DFT results

Within r2SCAN+rVV10, the etch step (*O)3Si(OH) + HF(g) → (*O)3SiF + H2O(g) (HF replacing OH) on amorphous SiO2 with 1.4 free OH per nm² (at the Si that starts bonded to O at 1.62, O at 1.64, O at 1.64 and O at 1.66 Å, whose 1.62 Å bond breaks, 1.45 nm² cell) (remark: one patch of a glass that a learned potential made; one site of one small amorphous model; the surface is metastable, as it has a lower form) is found to have a ΔE_ZPE of adsorption into the pre-reaction state of 0.08 eV.